monoclinic ZrGeO4 (#15), Mn atom occupying a Zr lattice site, 1 of 4 replaced by N12 → total spin moment per cell 3 μ_B, highest spin moment of any atom 2.743 μ_B
AgFeI4 (I-4), neutral Ag vacancy, 30-atom cell by r²SCAN (remark: not the ground state) → total spin moment per cell 24 μ_B, highest spin moment of any atom 3.682 μ_B
stannite Cu2HgSiTe4, Ta atom occupying a Hg lattice site, 1 of 5 replaced by PBEsol+SOC (remark: doubtful: a missing or small moment may come from starting with too little spin, or none) → total spin moment per cell 0.491 μ_B, highest spin moment of any atom 0.274 μ_B
tetragonal Ta2VO6 (#136), Cu atom occupying a Ta lattice site, 1 of 8 replaced by r²SCAN (remark: not the ground state) → total spin moment per cell 8 μ_B, highest spin moment of any atom 1.857 μ_B
monoclinic Bi2GeO5 (#8), As atom occupying an O lattice site (site 3 of 4), 1 of 20 replaced by PBEsol → total spin moment per cell 1 μ_B, highest spin moment of any atom 0.353 μ_B
t-ZrO2, Ag atom occupying a Zr lattice site, 6.25% Ag-doped by r²SCAN → total spin moment per cell 0.999 μ_B, highest spin moment of any atom 0.298 μ_B
rhombohedral CdS (#160), neutral Cd vacancy (site 2 of 3), 24-atom supercell by LDA (remark: doubtful: the moment doesn't fit the electron count, so bands are partly filled on this k-mesh) → total spin moment per cell 1.162 μ_B, highest spin moment of any atom 0.154 μ_B
rhombohedral InGa4Al2P7 (#160), neutral antisite Ga on the P sublattice (site 4 of 7), 42-atom supercell by PBEsol (remark: doubtful: it relaxed to a cell whose proportions differ from the given one's by over 8%) → total spin moment per cell 1 μ_B, highest spin moment of any atom 0.140 μ_B
InVO4-V, Te atom occupying an In lattice site, 1 of 4 replaced by r²SCAN → total spin moment per cell 1 μ_B, highest spin moment of any atom 0.703 μ_B
Al2NP (Pmn21), neutral H interstitial, 32-atom cell by r2SCAN+rVV10 (remark: doubtful: the moment doesn't fit the electron count, so bands are partly filled on this k-mesh) → total spin moment per cell 0.556 μ_B, highest spin moment of any atom 0.063 μ_B
BaSnNb2O8 (P-1), neutral Nb vacancy, 36-atom cell by GAM → total spin moment per cell 1 μ_B, highest spin moment of any atom 0.337 μ_B
tetragonal MgZn2SSe2 (#119), P atom occupying a Se lattice site, 1 of 10 replaced by PBEsol+SOC → total spin moment per cell 0.997 μ_B, highest spin moment of any atom 0.265 μ_B, maximum absolute local orbital moment 0.004 μ_B